Calculated properties

Crystal; Symmetry; System; Theory; Remark; Result
KLu2CuS4; Cmcm; -; DD-r2SCANH with spin-orbit coupling; -; calculated Eg 2.36 eV
Al5O6(BO3); Cmc21; (010) facet; G₀W₀@r2SCAN, with the vacuum from r2SCAN; a learned potential puts a cut that couldn't be used 0.18 J/m² lower; "G0W0 electron affinity of the most stable surface 2.52 eV; G0W0 ionization potential of the most stable surface 10.86 eV"
half-Heusler ZrPdSn; -; -; HSE; -; calculated minimum direct band gap 1.46 eV
CoTe7S7O29(SO3); P1; -; r²SCAN; -; "shear modulus 19 GPa; Young's modulus of elasticity 46 GPa"
AlS; P63/mmc; orbitals: Al S; r2SCAN+D3; -; "calculated minimum vertical gap of the isolated monolayer minus its band gap 0.68 eV; ionisation energy of a free-standing layer 6.39 eV; ΔE_vac across an isolated layer 0.00 eV; calculated ΔEg (free-standing 1L − bulk) 0.69 eV; areal magnetization of an isolated monolayer 0 μB per nm²"
NaLi2Sb; Fm-3m; -; the study of doping limits (r2SCAN+rVV10, against HSE06's band edges); -; "E_CBM − E_pin for n-type doping 0.18 eV; p-type doping limit relative to the valence band maximum -0.91 eV"
MgZnSeS; P3m1; anion: S; r²SCAN; -; ΔE_rxn for hydrolytic decomposition yielding H2S -0.50 eV per H₂O
Tl2O; R-3m; -; r2SCAN+rVV10; no self-trapped carrier was found; self-trapping energy of the hole polaron 0.00 eV